First-principles data

Formula, Symmetry, Functional, Result
ScCrBr6, P-31c, r²SCAN+U+rVV10, average QTAIM charge of Sc 1.91 e; average QTAIM charge of Cr 1.49 e; average QTAIM charge of Br -0.57 e
monoclinic InTlBaAs₂, C2/m, r²SCAN+rVV10, average QTAIM charge of Ba 1.35 e; average QTAIM charge of Tl 0.13 e; average QTAIM charge of In 0.73 e; average QTAIM charge of As -1.11 e
orthorhombic Ir₃Y₄Ge, Pmm2, r²SCAN, average QTAIM charge of Y 1.67 e; average QTAIM charge of Ir -1.84 e; average QTAIM charge of Ge -1.16 e
NaMnAm3Ti3O12, P1, r²SCAN+U, average QTAIM charge of Na 0.89 e; average QTAIM charge of Mn 1.57 e; average QTAIM charge of Am 2.09 e; average QTAIM charge of Ti 2.35 e; average QTAIM charge of O -1.31 e
rhombohedral Ge₄As₂Te₇, R-3m, r²SCAN+rVV10, average QTAIM charge of Ge 0.42 e; average QTAIM charge of As 0.20 e; average QTAIM charge of Te -0.30 e
monoclinic C₈H₁₂Cl₃N₅Os, C2/c, r²SCAN+rVV10, average QTAIM charge of Os 1.87 e; average QTAIM charge of C 0.23 e; average QTAIM charge of N -0.77 e; average QTAIM charge of H 0.16 e; average QTAIM charge of Cl -0.58 e
orthorhombic Rh₂O₃, Pbcn, r²SCAN, average QTAIM charge of Rh 1.37 e; average QTAIM charge of O -0.91 e
rhombohedral Nb₂CS₂, R-3m, r²SCAN+rVV10, average QTAIM charge of Nb 1.80 e; average QTAIM charge of C -1.89 e; average QTAIM charge of S -0.85 e